Calculated properties

* tetragonal WNi14Ge (P4/mmm): r²SCAN largest spin moment within a sphere 0.95 μB
* cubic Ra2CmSbO6 (Fm-3m): r²SCAN largest spin moment within a sphere 6.34 μB
* TiCr2Al5 (I4/mmm): r²SCAN largest spin moment within a sphere 3.00 μB
* triclinic FeTe6O13 (P-1): r2SCAN+U largest spin moment within a sphere 3.48 μB
* Ti3Nb4V2 (P-1): r²SCAN largest spin moment within a sphere 1.73 μB
* Fr2MnCl6 (Fm-3m): r2SCAN+U+rVV10 largest spin moment within a sphere 3.17 μB
* tetragonal VPd9Cu2 (P4/mmm): r²SCAN largest spin moment within a sphere 1.63 μB
* HgIr2O6 (C2/m): r²SCAN largest spin moment within a sphere 0.64 μB
* monoclinic ZnFeGe2O6 (C2/c): r2SCAN+U largest spin moment within a sphere 3.48 μB
* rhombohedral MgV(CO3)2 (R-3): r2SCAN+U largest spin moment within a sphere 2.31 μB
* monoclinic Cs2YNpS4 (P2/m): r2SCAN+rVV10 largest spin moment within a sphere 3.62 μB
* cubic SrCu4F12 (Im-3): r²SCAN largest spin moment within a sphere 0.94 μB, mean spin splitting in the top 1 eV of filled states 0.009 eV, mean spin splitting in the bottom 1 eV of empty states 0.017 eV, largest spin polarisation of a current 11 %, best other order less best altermagnet 5.5 meV per magnetic atom